| Formula | Symmetry | experimental value | Method | Remark | E_form [eV/atom] |
|---|---|---|---|---|---|
| CaBeSbH | P3m1 | - | r²SCAN | - | -0.67 |
| NiAuAg3In intermetallic | P-6m2, hexagonal | - | LDA | doubtful: it includes the strain energy of another functional's geometry | 0.05 |
| Ba5Hg intermetallic | C2/m, monoclinic | - | AM05 | doubtful: it includes the strain energy of another functional's geometry | -0.16 |
| NbNi7 intermetallic | Fm-3m, cubic | - | LDA | doubtful | -0.09 |
| Pb2SnS3 (lead tin sulfide) | Pmmn, orthorhombic | - | LAK | doubtful: it includes the strain energy of another functional's geometry | -0.66 |
| ZnSnO3 | R32 | - | AM05 | doubtful: it includes the strain energy of another functional's geometry | -1.48 |
| Zn2Cd3Se3Te2 | R3m, rhombohedral | - | WC | doubtful: it includes the strain energy of another functional's geometry | -0.44 |
| Y4SeTe5 | C2/m, monoclinic | - | r²SCAN | - | -1.70 |
| Hg2CrAl3O8 (mercury chromium aluminum oxide) | R-3m, rhombohedral | - | r²SCAN | - | -2.28 |
| Mn2Pd4InSb | R-3m | - | GGA-PBEsol | - | -0.32 |
| MoCoSi | Pnma | - | HSE | - | -0.29 |
| Mg2Ga2O5 (magnesium gallium oxide) | P63/mmc, hexagonal | - | SCAN | doubtful: it includes the strain energy of another functional's geometry | -2.45 |
| Mg4Ag2Au4InGa | P2/m, monoclinic | - | HSE | - | -0.40 |
| HfTiRuFe intermetallic | P4mm, tetragonal | - | TM | - | -0.54 |
| InAsS4 | I-4 | - | GGA-PBEsol | - | -0.21 |
| CrCo12Sn3 intermetallic | P4/mmm, tetragonal | - | SevenNet-l3i5 (machine-learned potential) | - | 0.03 |
| C24H15BiF6O8S8 | P-1, triclinic | - | PBEsol+D3(BJ) | doubtful: it includes the strain energy of another functional's geometry | -0.44 |
| LiTiPb2O6 (lithium titanium lead oxide) | I4/m, tetragonal | - | HSE | doubtful: it includes the strain energy of another functional's geometry | -1.47 |
| WNb | Cmme | - | r²SCAN | - | -0.04 |
| SrYLuF8 | C2/c | - | HSE | - | -4.25 |
| FeV2TeS5 | Cm | - | r2SCAN+rVV10 | doubtful: it includes the strain energy of another functional's geometry | -0.69 |
| La6Zn4CdSi (lanthanum zinc cadmium silicide) | Cmmm, orthorhombic | - | r²SCAN | - | -0.39 |
| Ag2IrCl6 (silver iridium chloride) | R-3, rhombohedral | - | HSE06+D3(BJ) | - | -0.57 |
| Ag3AuS2 (silver gold sulfide) | R32, rhombohedral | - | LDA | - | -0.04 |
| C2H4Bi4 | Cc, monoclinic | - | HSE06+D3(BJ) | doubtful: it includes the strain energy of another functional's geometry | 0.35 |
| CsNa2As (cesium sodium arsenide) | R-3m, rhombohedral | - | HSE | - | -0.41 |
| Ac2OH4 | R-3m, rhombohedral | - | GGA-PBEsol | - | -1.21 |
| C10H16N2O3S4 | C2/c | - | SCAN+rVV10 | - | -0.22 |
| BaSiF6 | Fm-3m | BaSiF6 (R-3m): formation enthalpy -3.749 eV/atom (298 K) | GGA-PBEsol | - | -3.53 |
| MoP2 (molybdenum phosphide) | Pa-3, cubic | - | MACE-MPA-0 (machine-learned potential) | - | 0.07 |
| Sr2RuFeO6 | C2/m | - | GGA-PBEsol | - | -1.97 |
| In2Ga3As5 (indium gallium arsenide) | Cm, monoclinic | - | vdW-DF2 | - | -0.27 |